First-principles data

crystal & symmetry & case & method & remark & result \\
\hline
Co$_9$Ag & Amm2 & - & EAM (force field) & - & volume 12 Å^3/atom \\
W3MoSe4Te4 & P3m1 & - & MACE-MPA-0 (machine-learned potential) & doubtful: it includes the strain energy of another functional's geometry & heat of formation -0.3 eV/atom \\
Ba$_2$ZrSnO$_6$ & P4/mmm & - & LDA & - & CBM effective mass 0.40 m₀ \\
platinum diselenide & - & 2D sheet, under an in-plane biaxial strain of -1.5% & PET-MAD-S 1.6 (machine-learned potential) & without LO-TO splitting & top zone-centre optical mode 223 cm-1 \\
Mg2Zn3O5 & R3m & - & SevenNet-l3i5 (machine-learned potential) & - & compression modulus 125 GPa \\
Co2Ti2SiGe & P-6m2 & - & r2SCAN & doubtful: it includes the strain energy of another functional's geometry & heat of formation -0.3 eV/atom \\
manganese dioxide & I4/m & ferromagnetic & r2SCAN & - & magnetization M 1.0 μB/atom \\
TaWS$_4$ & - & 2D sheet, under an in-plane biaxial strain of -3% & PBEsol & - & N(E) within ~0.2 eV of E$_F$ 0.499 states/eV per atom \\
Li3VTe4 & Pm-3m & - & LAK & - & calculated band-gap energy 0.0 eV \\
CdGaAlSe$_4$ & I$\bar{4}$ & in the ZnGaAlSe$_4$ lattice & PBEsol & without LO-TO splitting & top zone-centre optical mode 396 cm-1 \\
Fe$_2$NiNO & I4mm & ε$_{biax}$ = -2.4% in the (100) plane & PBE & - & c lattice constant 12.79 Å; density ρ 6.668 g/cc; mean nearest-neighbour distance 1.917 Å; minimum distance from Fe to its nearest neighbors 1.982 Å; maximum first-shell bond length around iron 2.079 Å; lattice strain perpendicular to the (100) planes 2.409 % \\
LiAg$_3$ & P6$_3$/mmc & - & rSCAN & doubtful: it includes the strain energy of another functional's geometry & heat of formation -0.1 eV/atom \\
Zn$_4$CdS$_5$ & I$\bar{4}$m2 & - & SevenNet-0 (machine-learned potential) & - & heat of formation -0.8 eV/atom \\
Pd$_2$Ni$_2$GeSi & P$\bar{6}$m2 & - & BLYP & doubtful: it includes the strain energy of another functional's geometry & heat of formation 0.0 eV/atom \\
GaAl2 & P-3m1 & +1.5% uniaxial strain along [0001] & PBE & - & frequency of the lowest Γ-point optical mode (negative values denote imaginary frequencies) 58.61 cm-1 \\
Hf$_2$TiO$_6$ & Immm & - & SevenNet-0 (machine-learned potential) & without LO-TO splitting & top zone-centre optical mode 658 cm-1 \\
Ti$_3$Hf$_3$C$_4$Si$_2$ & P3m1 & - & r2SCAN & - & N(E) within ~0.4 eV of E$_F$ 0.274 states/eV per atom \\
InBN$_2$ & R$\bar{3}$m & - & PBEsol & - & volume 9 Å^3/atom \\
Ba3ZnP2O & P4/mmm & - & SevenNet-l3i5 (machine-learned potential) & - & G$_H$ 13.68 GPa; modulus of elasticity (Hill average) 36.64 GPa; C$_{11}$ 52.29 GPa; C$_{12}$ 22.73 GPa; C$_{13}$ 24.76 GPa; C$_{33}$ 112.9 GPa \\
Ir$_2$NiCuAl$_4$ & Cmmm & - & PBE & - & N(E) within ~0.2 eV of E$_F$ 0.304 states/eV per atom \\
In4Al2P3Sb3 & Cm & +3.6% uniaxial strain along [100] & PET-OMat-S (machine-learned potential) & - & volume 29 Å^3/atom \\
YTaBr$_7$Cl & P1 & ε$_{biax}$ = -2.4% in the (100) plane & PBE+D3(BJ) & - & calculated band-gap energy 1.5 eV \\
Mg$_6$CdZnS$_8$ & Cmmm & - & revPBE+D3 & - & heat of formation -1.4 eV/atom \\
EuBi$_2$O$_4$Br & P4/mmm & ε$_{biax}$ = -1.2% in the (001) plane & PBE & - & max. atomic spin moment m$_s$ 5.999 Bohr magnetons; total energy per atom referenced to zero strain 3.617 meV per atom; mean in-plane stress σ$_∥$ (positive = tensile) -2.470 GPa \\